Computed values

formula	space group	case	theory	result
Pt$_8$Al	I4/mmm, #139	-1% uniaxial strain along [001]	DFT-r2SCAN	unit cell dimension a 8.358 angstrom; c lattice constant 3.875 angstrom; calculated density 19.48 g/cm3; average nearest-neighbor distance 2.728 angstrom; shortest Pt–neighbor distance in the first coordination shell 2.710 angstrom; d$_{max}$ from Pt to its first coordination shell 2.855 angstrom
MnCo$_3$	P6$_3$/mmc, #194	+1% biaxial strain in the (0001) plane	DFT-PBEsol	unit cell dimension a 4.913 angstrom; c lattice constant 3.874 angstrom; calculated density 9.506 g/cm3; average nearest-neighbor distance 2.396 angstrom; shortest Mn–neighbor distance in the first coordination shell 2.396 angstrom; d$_{max}$ from Mn to its first coordination shell 2.456 angstrom
Fe$_2$Co$_3$Cu$_3$	P-4m2, #115	+1% uniaxial strain along [110]	DFT-PBEsol	unit cell dimension a 3.577 angstrom; c lattice constant 6.878 angstrom; calculated density 9.043 g/cm3; average nearest-neighbor distance 2.465 angstrom; shortest Fe–neighbor distance in the first coordination shell 2.450 angstrom; d$_{max}$ from Fe to its first coordination shell 2.540 angstrom
Pb7S5Se2	C2/m	-	DFT-r2SCAN	unit cell dimension a 18.59 angstrom; length of lattice vector b 4.267 angstrom; c lattice constant 10.45 angstrom; calculated density 7.644 g/cm3; average nearest-neighbor distance 2.999 angstrom; angle between the a and c axes of the conventional cell 112.0 deg